Computed values

We ran rev-vdW-DF2//r2SCAN+rVV10 on the reaction O-H* + Si(nPr)(OMe)3 → O-Si(nPr)(OMe)2* + MeOH (Si(nPr)(OMe)3 = trimethoxy(propyl)silane) on a-TiO2 with a surface OH coverage of 4.1 per nm² (1.46 nm² cell) (remark: not checked against measurements; one patch of a glass that a learned potential made) and found that its reaction energy before product desorption, relative to the separated reactants is -0.57 eV, its net reaction energy with reactants and products at infinite separation is -0.19 eV, its energy of the separated products relative to the separated reactants, with surface annealing is -0.39 eV and its energy required to desorb the gaseous product is 0.38 eV. We ran r2SCAN+rVV10 on the reaction MoO2(acac)2 → MoO(acac)2* + O* (MoO2(acac)2 = bis(acetylacetonato)dioxomolybdenum) at a full inhibitor layer of aniline (bound by aniline → C6H6N* + ½ H2; 2.6 per nm²) on clean Mo(110) (1.54 nm² cell) (remark: not checked against measurements) and found that its reaction energy before product desorption, relative to the separated reactants is -1.69 eV. We ran RPBE//r2SCAN+rVV10 on the reaction MoF6 → MoF4* + F* + F* on clean W(110) (1.13 nm² cell) (remark: not checked against measurements) and found that its reaction energy with the products still adsorbed and the surface annealed, referenced to the separated reactants is -3.33 eV. We ran optB88-vdW//rev-vdW-DF2 on SiH2F2(a) → SiHF2(a) + H(a) on the Si-terminated (112) face of the tetragonal polymorph of MoSi2 (remark: not checked against measurements) and found that its reaction energy with each species adsorbed separately is -1.01 eV. When the reaction Ti(N(CH3)2)Cl* → TiCl* + N(CH3)2* on Si-terminated C49-TiSi2(021) (axes a < c < b) is calculated with RPBE//rev-vdW-DF2 (remark: this method puts whole depositions too far uphill), the reaction energy with each species adsorbed separately is -0.23 eV. When the reaction ethanedithiol → C2H5S2* + H* (by S-H scission, opening one of the surface's Si-O bonds; ethanedithiol = 1,2-ethanedithiol) on methylated amorphous SiO2 as a model for SiOCH, with 2.8 Si–CH3 nm⁻² and 1.4 OH nm⁻² (1.45 nm² cell) is calculated with optB88-vdW//r2SCAN+rVV10 (remark: not checked against measurements; one patch of a glass that a learned potential made; the slab may have a lower form), the reaction energy before product desorption, relative to the separated reactants is -0.42 eV. When the reaction Ir(Cp)* → Ir(cyclo[CCHCHCHCH])* + H* on Al/Ir-terminated IrAl(110) is calculated with rev-vdW-DF2 (remark: this method puts whole depositions too far uphill), the reaction energy with each species adsorbed separately is 0.19 eV. When the reaction Si-O + HBr → Si-Br + H-O of one molecule with one Si-O bond in porous organosilicate glass (SiCOH) with two methyl groups to three Si (modelled as Si27C18O45H54) (at one 1.62 Å bond picked as typical, with the attacked Si bonded to 3 O and 1 C, and the leaving O to 2 Si at an angle of 141° to the bond) is calculated with rev-vdW-DF2 on r2SCAN+rVV10 geometries (remark: the same calculation in r2SCAN+rVV10 missed its lab check on reaction energies; the glass is a bond-switching model), the reaction energy ΔE referenced to the isolated molecule and the bare glass, negative if favorable is 0.40 eV. When the reaction Ta(NH)Br4* → Ta(HBr)NBr3* on N-terminated ε-TaN(10-11) is calculated with r2SCAN+rVV10//rev-vdW-DF2 (remark: this method puts whole depositions too far uphill), the reaction energy with each species adsorbed separately is 1.59 eV. We ran RPBE//rev-vdW-DF2 on chlorine transfer from adsorbed Al(N(CH3)2)Cl to the Al/Sc-terminated Al3Sc(111) surface leaving adsorbed Al(N(CH3)2) (remark: this method puts whole depositions too far uphill) and found that its reaction energy with each species adsorbed separately is 0.06 eV. We ran optB88-vdW//rev-vdW-DF2 on the elementary step CH3NH* → CH3* + NH* on NiSi(111) with mixed Ni/Si termination (remark: not checked against measurements) and found that its reaction energy with each species adsorbed separately is -0.93 eV. We ran rev-vdW-DF2 on the reaction BBB* → B2* + B* on Ni-terminated δ-Ni2Si(100) (axes b < a < c) (remark: not checked against measurements) and found that its reaction energy with each species adsorbed separately is 0.53 eV. We ran r2SCAN+rVV10 on the reaction pyridine → C5H4N* + H* (by C-H scission) on w-CoO(0001) with a bridging OH density of 5.7 × 10¹⁴ cm⁻² (Co native oxide model) (1.40 nm² cell) (remark: not checked against measurements; other bonds change too) and found that its reaction energy before product desorption, relative to the separated reactants is -0.78 eV. When IrCl(CO)3* dissociation into IrCl(CO)2* and CO* on Ir(111) is calculated with optB88-vdW//rev-vdW-DF2 (remark: this method puts whole depositions too far uphill), the reaction energy with each species adsorbed separately is -0.61 eV. We ran RPBE//rev-vdW-DF2 on the reaction Zn(C2H5)(acac)* → Zn(acac)* + C2H5* on Ni(111) (acac: acetylacetonate) (remark: this method puts whole depositions too far uphill) and found that its reaction energy with each species adsorbed separately is -0.86 eV. When the PF dissociation step (PF* → F* + P*) on PtSi(011) with Si termination in the b < a < c setting is calculated with RPBE//rev-vdW-DF2 (remark: not checked against measurements), the reaction energy with each species adsorbed separately is -1.29 eV. When the reaction O-[C3H9Si]* + HfCp2Me2 → O-Hf(C5H5)2Me* + [C3H9Si]Me (HfCp2Me2 = bis(cyclopentadienyl)dimethylhafnium) at a full inhibitor layer of (dimethylamino)trimethylsilane (bound by SiMe3(NMe2) + H* → SiC3H9* + C2H7N; 2.5 per nm²), less one molecule per cell, on a-HfO2 with a surface OH coverage of 6.7 per nm² (1.19 nm² cell) is calculated with ωB97M-V//r2SCAN+rVV10 (remark: not checked against measurements; one patch of a glass that a learned potential made), the reaction energy before product desorption, relative to the separated reactants is -0.11 eV and the net reaction energy with reactants and products at infinite separation is -0.97 eV. We ran r2SCAN+rVV10//rev-vdW-DF2 on CoH(PF3)2* → Co(PF3)2* + H* on Al/Co-terminated CoAl(110) (remark: this method puts whole depositions too far uphill; the slab's lower magnetic state isn't used) and found that its reaction energy with each species adsorbed separately is -0.22 eV. When bond scission in cyclo[C(CH(CH3)2)CH2CH2CH(CH3)CHCH]* that forms cyclo[C(CH(CH3)2)CH2CH2C(CH3)CHCH]* and an adatom of H on Ru(10-15) is calculated with optB88-vdW//rev-vdW-DF2 (remark: not checked against measurements), the reaction energy with each species adsorbed separately is -0.39 eV. We ran r2SCAN+rVV10 on the reaction H* + H* → H2(g) (recombinative desorption) at neighbouring atoms of two dimers in one row (Si-H and Si-H) on H-terminated Si(001)-(2×1) with a subsurface Sn neighbour (one atom, just below the reaction site) (2.36 nm² cell) (remark: not checked against measurements) and found that its reaction energy to the separated products is 2.32 eV, its E_rxn, adsorbed final state, no desorption is 2.29 eV and its energy of desorption of the gaseous product is 0.04 eV. When loss of one I atom from adsorbed SiF2I2 to the surface, forming SiF2I* and I*, on Si-terminated NbSi2(10-12) is calculated with RPBE//rev-vdW-DF2 (remark: not checked against measurements), the reaction energy with each species adsorbed separately is -1.23 eV. We ran rev-vdW-DF2 on the reaction SiCl3N(CH3)2* → SiCl2N(CH3)2* + Cl* on Si-terminated NiSi2(111) (remark: not checked against measurements) and found that its reaction energy with each species adsorbed separately is -0.82 eV. When the reaction O-H* + HfCl4 → O-HfCl3* + HCl (first ligand exchange) on hydroxylated bixbyite Y2O3(111), with 3.1 bridging OH per nm² (1.94 nm² cell) is calculated with r2SCAN+rVV10 (remark: not checked against measurements; other bonds change too), the net reaction energy including product desorption, from separated reactants to separated products is -1.67 eV, the energy change from separated reactants to products still adsorbed on the surface is -2.15 eV and the energy of desorption of the gaseous product is 0.48 eV. When the reaction cyclo[CH(SiCl2)CHCHCHCH]* → (Cp)* + SiCl2* on Si-terminated ZrSi2(021) (axes c < a < b) is calculated with rev-vdW-DF2 (remark: not checked against measurements), the reaction energy with each species adsorbed separately is -0.34 eV.